Computed values

When the third transition state in the aqueous cleavage of the Si-N bond of SiF3-NHBH2 (a cluster model of SiBN) by HF2⁻ (3 further explicit waters, etchant at 1 mol/L, associative path; at this point: Si-O forms and Si-N breaks) is calculated with B3LYP-D4/C-PCM, the Si–N distance to the leaving group is 2.373 Å and the unsigned wavenumber of the imaginary mode is 123 cm^-1.

We ran B3LYP-D4/C-PCM on the fourth intermediate in the aqueous cleavage of the Si-N bond of Si(NH2)(OH)2-N(SiH3)2 (a cluster model of silicon nitride) by two HF (3 further explicit waters, etchant at 1 mol/L, its parts already together, associative path; at this point: adduct) and found that its Si–N distance to the leaving group is 2.004 Å.